{"formula": "low-density a-InGaZnO4 (ρ = 5.53 g/cm³)", "case": "O atom (bonded to 3 In and 1 Zn; 3.85 Å from the defect) at an O vacancy (charge 0; the missing O was bonded to 4 In; nearest metals In at 2.0 Å, In at 2.1 Å, In at 2.5 Å, In at 2.5 Å and Ga at 3.5 Å)", "xc": "LAK on r2SCAN geometries", "remark": "such values missed their lab check; a learned potential made the glass", "nuclear quadrupole coupling constant C_Q of ¹⁷O [MHz]": 0.78}